DFT results

rVV10 run on vanadium(II) bromide (VBr2) [P-3m1], neutral native bromine interstitial, V-rich limit, 27-atom supercell (remark: not the ground state) finished: defect formation energy = 3.2 eV
DFT (PBEsol) run on CaIr2In7 [I4/mmm] finished: density of states within about 0.4 eV of the Fermi energy = 0.501 states/eV per atom
MS2 run on Nb3SiC [Cmcm] finished: density of states within about 0.4 eV of the Fermi energy = 0.426 states/eV per atom
DFT (PBEsol) run on Fe3PtNi2 [Cmmm] finished: density of states within about 0.2 eV of the Fermi energy = 0.625 states/eV per atom, spin polarization near the Fermi level = -39.29 %, largest local spin magnetic moment μ_spin = 2.696 Bohr magnetons
HSE06 hybrid DFT run on TiAgAl2 [P4mm] finished: density of states within about 0.4 eV of the Fermi energy = 0.407 states/eV per atom
HSE06 hybrid DFT run on (1 1 0) β-barium hexafluorozirconate surface, film 6.3 angstroms in thickness finished: surface energy = 0.3 J m⁻²
HLE16 run on Rb4K2Fe2O5 [Cm], strontium dopant on a potassium site, 1 out of 4 (remark: doubtful: the moment doesn't fit the electron count, so bands are partly filled on this k-mesh) finished: calculated largest gap near E_F = 0.984 eV, calculated HOMO-LUMO energy gap ΔE_HL = 0.020 eV
r2SCAN meta-GGA run on MgWPt2 [P4/mmm], neutral magnesium vacancy defect, relative to the pure elements, supercell of 32 atoms finished: defect formation energy = 1.7 eV
DFT (PBEsol) run on CoIn5 [I4/mcm], (100) surface, 10.4 Å film finished: density of states within about 0.4 eV of the Fermi energy = 0.646 states/eV per atom
r2SCAN+SOC run on Y6BS5 [C2/m], neutral native sulfur interstitial, relative to the pure elements, supercell of 36 atoms (remark: doubtful: it includes the strain energy of another functional's geometry) finished: defect formation energy = 1.0 eV
r2SCAN meta-GGA run on Nb2Mn3Ge [P63/mmc] (remark: doubtful) finished: Voigt–Reuss–Hill shear modulus = 101.8 GPa, Young's modulus (Voigt–Reuss–Hill average) = 243.2 GPa, elastic stiffness coefficient c11 = 285.6 GPa, elastic stiffness coefficient c12 = 29.90 GPa, elastic stiffness coefficient c13 = 59.94 GPa, elastic stiffness coefficient c33 = 328.4 GPa
HSE06 hybrid DFT run on Sc2Ni3Si [P63/mmc] finished: density of states within about 0.4 eV of the Fermi energy = 0.388 states/eV per atom
PET-OMat-S (machine-learned potential) run on RuZn6 [Fm-3m] finished: longitudinal sound velocity v_l (polycrystalline) = 4.782 km/s, S-wave velocity of the polycrystalline material = 2.605 km/s, θ_D from the mean sound velocity = 347.3 K
r2SCAN meta-GGA run on (1 1 0) FeCoNi3 surface [I4mm], film 5.2 angstroms in thickness finished: ⟨d_NN⟩ = 2.431 angstrom, extent of the slab's atomic coordinates along the surface normal = 3.622 angstrom, minimum nearest-neighbour distance = 2.410 angstrom
DFT-LDA run on TaIr5 [Cmmm] finished: density of states within about 0.4 eV of the Fermi energy = 0.699 states/eV per atom
PET-OMat-S (machine-learned potential) run on Zr6NiGe2 [P-62m] finished: average volume per atom = 20 Å³/atom
r2SCAN meta-GGA run on La2Pd6B [R-3m] finished: average volume per atom = 17 Å³/atom
HSE06 hybrid DFT run on (11-20) RaAs2O6 surface [P-31m], film 9.9 angstroms in thickness finished: ionisation energy = 7.9 eV
MS-PBEl run on MgGa2HfO6 [R3], neutral Cu interstitial, 40-atom cell, from the pure elements (remark: doubtful: it includes the strain energy of another functional's geometry) finished: defect formation energy = 5.7 eV
MACE-MPA-0 (machine-learned potential) run on A15 Cr3Rh, iron dopant on a rhodium site, 1 out of 8 finished: ΔE_sub = 0.6 eV
r2SCAN meta-GGA run on Lu2Sc2Cu4O4Se3S [I4mm] (remark: doubtful: the cell and its end members may not have kept one structure) finished: E_mix (ref. LuScCu2O2Se2 and LuScCu2O2S2, both P4mm) = 3.362 meV atom⁻¹
r2SCAN meta-GGA run on Sn2PbTeO4Br2 [Amm2] (remark: doubtful: the cell and its end members may not have kept one structure) finished: E_mix (ref. Pb3TeO4Br2 and Sn3TeO4Br2, both Amm2) = 6.377 meV atom⁻¹
HSE06 hybrid DFT run on CaPtAuAl2 [P4/nmm], (100) surface, 8.6 Å film finished: calculated E_gap = 0.0 eV
r2SCAN-L run on TiTaNb [I4mm] finished: calculated E_gap = 0.0 eV